DFT results

We ran r²SCAN+rVV10 on a vacuum-separated Hf0.5Zr0.5O2 (110) slab containing 6 cation planes and constructed from the tetragonal structure (space group P42/nmc) (hkl relative to a 3.6 Å × 3.6 Å × 5.2 Å cell, alternating Hf and Zr cation planes, each surface covered with 2 H2O per 26 Å² cell) (remark: this method missed its lab check; it may have no barrier to the lower form; only metastable) and found that its surface formation energy (mean of both faces, relative to the crystal and free H2O at 0 K) is -0.2 J m⁻² and its adsorption energy per H2O relative to the bare film (negative if favorable) is -1.990 eV.

We ran scalar-relativistic r²SCAN on an isolated pair of neutral Cl and Sn atoms (lowest electronic state found, spin-unrestricted) and found that its N_α − N_β at R = 0.6 Å is 1, its N_α − N_β at R = 0.7 Å is 1, its N_α − N_β at R = 0.8 Å is 1, its N_α − N_β at R = 0.9 Å is 1, its N_α − N_β at R = 1 Å is 1 and its N_α − N_β at R = 1.1 Å is 1.

We ran r²SCAN+rVV10 on a surface Si atom (bonded to 2 Si and 3 Ti, and to Pt of the adsorbate; 0.2 Å above the adsorbate-free surface's top heavy atom; one of 2 alike) beside intact adsorbed Pt(MeCp)Me3 on pristine C54 TiSi2(001) (0.64 nm⁻² coverage) (remark: the thin slab distorts; the surface is metastable, as it has a lower form; partly dissociated, with a bond stretched by over 18%; at best metastable, as a reacted form is lower) and found that its shortest Si-Si bond distance is 2.53 Å, its largest bonded Si–Si distance is 2.59 Å, its smallest bonded Si–Ti distance is 2.63 Å, its longest Si–Ti bond is 2.87 Å and its substrate–adsorbate bond distance d(Si–Pt) is 2.41 Å.

We ran r2SCAN meta-GGA on S substituting for Al at the coincidence interface of NiAl(110) with bcc Ta(110) (substituting on the most open Al site, one solute atom per 0.70 nm², matched at 2:3 surface cells, rotated by 0°, Ta strained by 0.1% and 0.1%) (remark: not checked against measurements; an idealized interface, with no sites tried inside the Ta; the solute relaxes over 1 Å off that site) and found that its impurity segregation energy with respect to a substitutional lattice site in bulk NiAl (negative if bound) is -1.78 eV.

We ran ωB97M-V/SMD//B3LYP-D4 on the third transition state in the aqueous cleavage of the Si-Si bond of Si(OSiH3)2(SiH3)-SiH3 (a cluster model of silicon under its native oxide) by F⁻ (3 further explicit waters, etchant at 1 mol/L, associative path; at this point: H transfer) and found that its IAO partial charge of the central Si is 1.57 e and its IAO charge q(Si) of the leaving atom is 0.07 e.

We ran HSE06 on r²SCAN geometries on an O atom (bonded to 1 In and 2 Zn; 3.65 Å from the defect) at an O vacancy holding one H (charge +1; as H on metal; the missing O was bonded to 1 In, 1 Ga and 2 Zn; nearest metals Ga at 1.7 Å, In at 2.2 Å, Zn at 2.9 Å, Zn at 3.0 Å and Zn at 3.0 Å) in amorphous oxide with a metal composition of In:Ga:Zn = 3:1:2 (remark: such values missed their lab check; a learned potential made the glass; includes a lasting rearrangement of the glass) and found that its oxygen-17 quadrupolar coupling C_Q is 2.63 MHz.

When Al adatom overlayer on Ir(100) (1.19 nm² surface supercell) is calculated with optB88-vdW//rev-vdW-DF2 (remark: not checked against measurements), the E_f per adsorbate at 0.8 nm⁻² (average, referenced to bulk Al) is -2.16 eV, the E_f per adsorbate at 3.4 nm⁻² (average, referenced to bulk Al) is -2.07 eV, the E_f per adsorbate at 5.0 nm⁻² (average, referenced to bulk Al) is -2.06 eV, the E_f per adsorbate at 6.7 nm⁻² (average, referenced to bulk Al) is -2.05 eV, the E_f per adsorbate at 8.4 nm⁻² (average, referenced to bulk Al) is -1.84 eV and the E_f per adsorbate at 10.1 nm⁻² (average, referenced to bulk Al) is -1.68 eV.

When a regular Si-Si bond with added 2 F near the interface of SiO2 on Si(001) (model 2) (z = 1.9 Å into Si, with z = 0 at interface 1) is calculated with HSE06 hybrid DFT (remark: one site in one model; the defect moves or rebonds away from this site), the net spin moment, q = +1 is 1 Bohr magnetons and the largest atomic Hirshfeld spin population, on Si, charge state +1 is 0.32 Bohr magnetons.

When wurtzite-structure GaN with an overall cation-site Sc fraction of 41.7% and the dopants placed only in every other basal plane (no applied stress or strain, modeled with a Ga28Sc20N48 cell) is calculated with r²SCAN+rVV10 (remark: not checked against measurements), the electromechanical coupling coefficient k_t² is 7.6 %.

When a surface O atom (bonded to 2 Al, and to Al of the adsorbate; accepting an H bond from O; level with the adsorbate-free surface's top heavy atom) beside reacted AlMe (turned into CH4Al (with H from the slab, on O)) on hydroxylated α-Al2O3(0001) surface with 15.3 bridging OH groups per nm² (0.73 nm⁻² coverage) is calculated with r²SCAN on r²SCAN+rVV10 geometries (remark: other products may be lower), the net Bader charge of the oxygen atom in the ground state is -1.65 e and the Bader charge on core-ionised O, counting the hole's positive charge is -0.93 e.

When the gas-phase dissociative ionization e⁻ + Zn(tBu) → Zn⁺ + tBu + 2 e⁻ is calculated with r²SCAN-D4//ωB97X-D3(BJ) (remark: not checked against measurements), the thermochemical onset at 0 K is 9.70 eV.

When the gas-phase ion-pair formation e⁻ + AlCl3(NCMe) → AlCl3⁻ + MeCN⁺ + e⁻ (NCMe: acetonitrile) is calculated with CCSD(T)//ωB97X-D3(BJ) (remark: not checked against measurements), the thermochemical onset at 0 K is 12.04 eV.

When gaseous SiBrI (name: bromoiodosilylene) is calculated with CCSD(T)//ωB97X-D3(BJ) (remark: not checked against measurements), the vertical electron affinity EA_v is 1.34 eV, the adiabatic electron affinity is 1.63 eV and the anion vertical detachment energy is 1.75 eV.

We ran binary-encounter-Bethe (BEB) theory on Hartree-Fock orbitals with an ωB97M-V threshold on gaseous AsCl (name: arsenic monochloride) (remark: not checked against measurements) and found that its total electron-impact ionization cross section Q_ion(70 eV) is 7.24 Å², its total electron-impact ionization cross section Q_ion(100 eV) is 6.73 Å², its total electron-impact ionization cross section Q_ion(200 eV) is 4.99 Å², its total electron-impact ionization cross section Q_ion(500 eV) is 2.77 Å² and its total electron-impact ionization cross section Q_ion(1000 eV) is 1.64 Å².

When Cl adatom overlayer on Ni(111) (0.85 nm² surface supercell) is calculated with RPBE//rev-vdW-DF2 (remark: not checked against measurements), the mean reaction energy per adsorbate for forming the adlayer from Cl2(g), at 1.2 nm⁻² is -1.74 eV, the mean reaction energy per adsorbate for forming the adlayer from Cl2(g), at 3.5 nm⁻² is -1.74 eV, the mean reaction energy per adsorbate for forming the adlayer from Cl2(g), at 4.7 nm⁻² is -1.73 eV, the mean reaction energy per adsorbate for forming the adlayer from Cl2(g), at 5.9 nm⁻² is -1.65 eV, the mean reaction energy per adsorbate for forming the adlayer from Cl2(g), at 7.1 nm⁻² is -1.56 eV and the mean reaction energy per adsorbate for forming the adlayer from Cl2(g), at 8.3 nm⁻² is -1.48 eV.

We ran r²SCAN-D4/SMD//B3LYP-D4 on the aqueous cleavage of the Si-O bond of Si(OH)2-O in the ring Si(OH)2O(SiH2O)4 (a cluster model of SiO2) by HF (3 additional explicit water molecules, 1 M etchant, associative mechanism) (remark: this method missed its lab check) and found that its ΔG_RC relative to isolated reactants (T = 25 °C) is 9.2 kJ/mol, its Gibbs free energy of the first transition state (Si-F bond formation and H transfer) relative to the separated reactants at 25 °C is 42.4 kJ/mol, its ΔG_IM relative to the sum of the isolated reactants (adduct intermediate, T = 25 °C) is 28.7 kJ/mol, its G_rel of transition state 2 (H transfer and Si–O bond rupture, 25 °C, zero at the isolated reactants) is 33.8 kJ/mol and its Gibbs free energy of the product complex relative to the separated reactants at 25 °C is 4.8 kJ/mol.

We ran DD-RSH-CAM on the Zr_Mo defect in 2H-molybdenum diselenide (remark: a lower state may be missing) and found that its highest stable charge q is 0.00 e.

When the insertion channel of the gas-phase SiH2 + SiH2Cl2 reaction leading to SiH3SiHCl2 is calculated with collision theory for hard spheres 5 Å across (remark: not checked against measurements; no saddle was found, and the real rate may be far lower; may be far slower at low pressure; a second search found a slower path, over a saddle), the log10 of an upper limit on the rate constant (cm³ molecule⁻¹ s⁻¹) at 100 °C in the high-pressure limit is -9.3, the log10 of an upper limit on the rate constant (cm³ molecule⁻¹ s⁻¹) at 200 °C in the high-pressure limit is -9.3, the log10 of an upper limit on the rate constant (cm³ molecule⁻¹ s⁻¹) at 300 °C in the high-pressure limit is -9.2 and the log10 of an upper limit on the rate constant (cm³ molecule⁻¹ s⁻¹) at 400 °C in the high-pressure limit is -9.2.

When the reaction 20 NiSi2(s) + Ni(iPr-dad)2(g) → Si3N4(s) + 21 NiSi(s) + 16 SiC(s) + 16 H2(g) (iPr-dad: 1,4-diisopropyl-1,4-diazabutadiene) is calculated with r²SCAN+rVV10//rev-vdW-DF2 (remark: this method missed its lab check, putting depositions too far uphill), the ΔE_el for the reaction is -13.74 eV, the ΔG at 200 °C with each gas at 1 bar is -24.35 eV, the ΔG at 300 °C with each gas at 1 bar is -25.81 eV and the ΔG at 400 °C with each gas at 1 bar is -27.31 eV.

We ran r²SCAN-D4//ωB97X-D3(BJ) on the gas-phase ion-pair formation e⁻ + FeCl(CO)3 → FeCl(CO)2⁻ + CO⁺ + e⁻ (remark: not checked against measurements; the double hybrid and the other functionals disagree; a ground state's spin is unsure) and found that its thermochemical onset at 0 K is 12.56 eV.

When an O atom (bonded to 3 Ga; 3.49 Å from the defect) at an O vacancy (charge +2; the missing O was bonded to 2 Ga and 1 Zn; nearest metals Zn at 2.6 Å, Ga at 2.9 Å, Ga at 3.0 Å, Ga at 3.1 Å and Ga at 3.2 Å) in amorphous Ga-Zn oxide (Ga:Zn = 2:1) is calculated with r2SCAN meta-GGA (remark: such values missed their lab check; a learned potential made the glass), the oxygen-17 quadrupolar coupling C_Q is 4.42 MHz and the EFG tensor asymmetry is 0.70.

We ran transition-state theory on HSE06-D3(BJ)//r²SCAN+rVV10 on the reaction [C11H19O2]* + MoCl5 → Cl* + [C11H19O2]MoCl4 at a full inhibitor layer of 2,2,6,6-tetramethyl-3,5-heptanedione (enol) (bound by Hthd + NH2* → C11H19O2* + NH3; 1.7 per nm²), less one molecule per cell, on amorphous Si3N4 with 4.3 NH2 and 4.3 NH per nm² (1.16 nm² cell, gas at 10 Pa) (remark: not checked against measurements; a higher saddle may lie on the way; from a constrained structure, not a true saddle; its edge-sharing tetrahedra may be unusually reactive; its electronic state is in doubt; one patch of a glass that a learned potential made; the adsorbed precursor is ionized, so this holds only at about one per cell; the reference layer relaxed to a lower form; the slab has a lower form; with estimated vibrations) and found that its log10 of the net rate per site in s⁻¹ at 250 °C, for this reaction in the absence of competing ones is -29.5, its log10 of the net rate per site in s⁻¹ at 400 °C, for this reaction in the absence of competing ones is -23.4 and its log10 of the net rate per site in s⁻¹ at 550 °C, for this reaction in the absence of competing ones is -19.5.

We ran LAK on r²SCAN geometries on a Zn atom (neighbours O at 1.92, 1.98, 2.05 and 2.17 Å; nearest metal Ga at 2.82 Å; 2.34 Å from the defect) at an O vacancy holding one H (charge 0; as H on metal; the missing O was bonded to 1 Ga and 2 Zn; nearest metals Ga at 1.6 Å, Zn at 1.7 Å, Zn at 2.3 Å, Ga at 3.2 Å and Ga at 3.4 Å) in amorphous oxide of Ga and Zn in the atomic ratio 1:1 (remark: a learned potential made the glass; this form is never the stable one in HSE06) and found that its s-projected atomic spin population (PAW sphere) is -0.001 electrons, its p-projected spin density integrated over the atomic PAW sphere is 0.000 electrons and its d-projected spin population within the atomic PAW sphere is 0.004 electrons.

When the gas-phase dissociative ionization e⁻ + GaMe3(PH3) → GaMe2(PH3) + CH3⁺ + 2 e⁻ is calculated with PBE0-D3(BJ)//ωB97X-D3(BJ) (remark: not checked against measurements), the thermochemical onset at 0 K is 13.09 eV.

When the nearest metal to an H on metal at interstitial H (charge -1) in amorphous Ga-Zn oxide (Ga:Zn = 5:1) is calculated with LAK ΔSCF on r²SCAN geometries (remark: not checked against measurements; a learned potential made the glass; some sites include a lasting rearrangement of the glass; most sites probably have a lower form), the dispersion (1 s.d.) of gallium 2p core-level shifts among the 7 such sites occupied by gallium is 0.26 eV.

When pseudomorphic Ni on bare TiC(100) is calculated with r²SCAN+rVV10 (remark: this method missed its lab check on wetting), the ΔE_f (ML 1) per atom vs. unstrained bulk metal, negative for wetting is 0.98 eV, the ΔE per atom for adding monolayer 2 from unstrained bulk metal is -0.12 eV, the ΔE per atom for adding monolayer 3 from unstrained bulk metal is 0.15 eV, the areal energy cost of depositing the first monolayer from the bulk metal (negative if favorable) is 1.68 J m⁻² and the binding energy per atom of the first monolayer relative to free atoms (positive = bound) is 3.87 eV.

When a C atom (bonded to F, and to 2 Ni and 2 Al of the surface) of intact adsorbed CF on bare NiAl (110) substrate (1.08 nm⁻² coverage) is calculated with r²SCAN ΔSCF on r²SCAN+rVV10 geometries (remark: not checked against measurements; at best metastable, as a reacted form is lower), the C 1s chemical shift from carbon bonded to 4 H in the free CH4 molecule, vacuum-referenced by adding the adsorbate-free surface's work function is -1.61 eV, the initial-state (IS) shift of the C 1s core-electron binding energy from that of C attached to 4 H in gaseous CH4, corrected by adding the adsorbate-free surface's work function is 3.64 eV and the screening contribution to the C 1s binding energy shift with respect to C bound to 4 H in gaseous CH4, with the work function of the adsorbate-free surface added is -5.25 eV.

When the reaction RhCl(CO)2(g) + 4/3 Al(CH3)3(g) → RhAl(s) + 1/3 AlCl3(g) + 2 CO(g) + 4 CH3(g) is calculated with ωB97M(2) with measured sublimation enthalpies and rev-vdW-DF2's formation energy of the solid (remark: the same calculation in ωB97M-V missed its lab check), the enthalpy of reaction at 298 K is 3.60 eV.

When gaseous Mn(iPr-amd)⁻ (sextet, anion of: (N,N'-diisopropylacetamidinato)manganese) is calculated with ωB97X-D3(BJ), the length of the shortest bond between central Mn and ligand N is 2.241 Å, the largest Mn–N separation between centre and ligand is 2.258 Å and the N-Mn-N bond angle is 59 degrees.

We ran r2SCAN meta-GGA on an O atom (bonded to 3 In and 1 Zn; 2.91 Å from the defect) at an O vacancy (charge 0; the missing O was bonded to 2 In and 1 Zn; nearest metals In at 1.7 Å, Zn at 2.0 Å, In at 2.2 Å, In at 3.1 Å and Zn at 3.8 Å) in amorphous In-Zn oxide (In:Zn = 1:1) (remark: such values missed their lab check; a learned potential made the glass) and found that its oxygen-17 quadrupolar coupling C_Q is 1.65 MHz and its EFG tensor asymmetry is 0.66.

When the Hg_C defect in cubic diamond (carbon) (ground-state configuration in each charge state) is calculated with DD-r²SCAN, the relaxation volume of the defect with charge -1, electron chemical potential at the VBM is 17.3 Å3, the trace of the relaxation volume tensor for q = -1, E_F at the CBM is 16.4 Å3, the formation energy shift per percent of tensile biaxial (001) strain, q = -1, at E_F = E_V is -903 meV/%, the strain derivative of the defect formation energy for uniaxial stress along [110] (tensile strain positive), charge state -1, E_F at the VBM, minimum over defect orientations is -496 meV/% and the maximum strain derivative of the defect formation energy over orientations, uniaxial tension along [110], charge state -1, Fermi level at the VBM is -399 meV/%.

We ran HSE06 hybrid DFT on the (Au_Si–N_Si) defect complex in silicon (charge 0, spin 1, about C3v symmetry, nucleus: N with 3 Si at 1.85 Å, part of the defect, 2.97 Å from the atom with the most spin) (remark: the ground state is unsure) and found that its ¹⁴N principal hyperfine coupling constant (smallest in magnitude) is 0.20 MHz, its intermediate-magnitude principal value of the ¹⁴N hyperfine tensor is 0.20 MHz, its principal ¹⁴N hyperfine coupling constant of largest magnitude is -0.30 MHz and its core spin-polarisation contribution to the ¹⁴N Fermi contact term is -0.19 MHz.